{"formula": "Hf2Pd2Au", "sg": "Cmcm", "case": "(001) surface, 9.7 Å film", "xc": "DFT (PBEsol)", "work function φ [eV]": 4.29}
{"formula": "ZrAgZn2(110)", "sg": "No. 225", "case": "6.8 Å slab", "xc": "DFT (PBEsol)", "calculated band gap [eV]": 0.00}
{"formula": "Ca2AgAuAs2", "sg": "No. 187", "xc": "PET-MAD-S 1.6 (machine-learned potential)", "mean atomic volume [Å3/atom]": 22.4}
{"formula": "ordered In0.125Ga0.875P", "sg": "No. 38", "case": "As on the P site (AsP) (site 3 of 4), site fraction 1/16", "xc": "HSE06 hybrid DFT", "remark": "doubtful: it includes the strain energy of another functional's geometry", "energy of substitution [eV]": 0.12}
{"formula": "Hf2Pt2S3Se5", "case": "2D form", "xc": "r2SCAN meta-GGA", "remark": "doubtful", "EA [eV]": 5.00}
{"formula": "WVS3Se", "sg": "Imm2", "case": "neutral W vacancy, 24-atom cell", "xc": "r²SCAN+D3(BJ)", "mean radial displacement of the defect's first coordination shell (positive outward) [angstrom]": 0.019, "maximum host-atom displacement [angstrom]": 0.487}
{"formula": "HfZrTa2Se8", "sg": "Cm", "case": "Nb substituting for Ta (site 2 of 2), 1 in 4", "xc": "HSE06 hybrid DFT", "remark": "doubtful: it includes the strain energy of another functional's geometry", "energy of substitution [eV]": -0.03}
{"formula": "Pb5HgTe6(010)", "sg": "No. 12", "case": "13.5 Å slab", "xc": "HISS", "calculated band gap [eV]": 1.47}